Computed values

formula & system & method & remark & result \\
\hline
bare Mo(110) & inhibitor layer of 2,2,6,6-tetramethyl-3,5-heptanedione (enol) (bound by Hthd → C11H19O2* + ½ H2), 1.54 nm² cell & r²SCAN+rVV10 & this method missed its lab check on layers' densities and losses & saturation coverage (until sites run out or further molecules gain over 2.0 eV less than the first) 1.3 molecules per nm² \\
clean TiN(100) & inhibitor layer of benzotriazole (bound by benzotriazole → C6H4N3* + ½ H2), slab cell with a surface area of 1.78 nm² & optB88-vdW//r²SCAN+rVV10 & r2SCAN+rVV10 missed its lab check on layers' densities and losses; its electronic state is in doubt & saturation coverage (until sites run out or further molecules gain over 1.3 eV less than the first) 5.0 molecules per nm² \\
W(110) (clean surface) & inhibitor layer of trichloro(propyl)silane (bound by Si(nPr)Cl3 → SiC3H7* + 3 Cl*), slab cell with a surface area of 1.48 nm² & optB88-vdW//r²SCAN+rVV10 & r2SCAN+rVV10 missed its lab check on layers' densities and losses & saturation coverage (until sites run out or further molecules gain over 0.9 eV less than the first) 1.3 molecules per nm² \\
Ru(0001) (clean surface) & inhibitor layer of butanethiol (bound by BuSH → C4H9S* + ½ H2), slab cell with a surface area of 1.57 nm² & r²SCAN+rVV10 & this method missed its lab check on layers' densities and losses & saturation coverage (until sites run out or further molecules gain over 2.0 eV less than the first) 5.7 molecules per nm² \\
a-SiO$_{2}$ with a surface OH coverage of 4.1 per nm² & inhibitor layer of pyrrole (bound by pyrrole + OH* → C4H4N* + H2O), slab cell with a surface area of 1.45 nm² & optB88-vdW//r²SCAN+rVV10 & r2SCAN+rVV10 missed its lab check on layers' densities and losses; one patch of a glass that a learned potential made; the full layer is unfavourable at 200 °C and 100 Pa; the slab has a lower form; this layer may not form & saturation coverage (until sites run out or further molecules gain over 0.6 eV less than the first) 2.8 molecules per nm² \\
bare Cu(111) & inhibitor layer of benzenethiol (bound by PhSH → C6H5S* + ½ H2), 1.48 nm² cell & RPBE//r²SCAN+rVV10 & r2SCAN+rVV10 missed its lab check on layers' densities and losses; the full layer is bonded otherwise than a lone molecule & saturation coverage (until sites run out or further molecules gain over 1.2 eV less than the first) 4.7 molecules per nm² \\